Computed values

NaCaScF6 (space group P3) was studied in DFT (PBEsol) (remark: doubtful), where its direction-averaged hole mass m_h (harmonic mean) equals 4.739 m0.

Within DFT (PBEsol), monoclinic Sn2MoHfS8 (space group C2/m) (+1.5% (010) biaxial strain, out-of-plane dimension fixed) is found to have a min. optical phonon freq. at Γ (imag. as negative) of -87.77 1/cm.

monoclinic Fe3Li2NaO6 (space group C2/m) was studied in DFT (PBEsol) (remark: doubtful: the cell and its end members may not have kept one structure), where its ΔH_mix relative to NaFeO2 (R-3m) and LiFeO2 (R-3m) equals 24.03 meV/atom.

tetragonal AgBS2 (space group I-42d) was studied in TASK, where its electron effective mass m* equals 0.37 m0.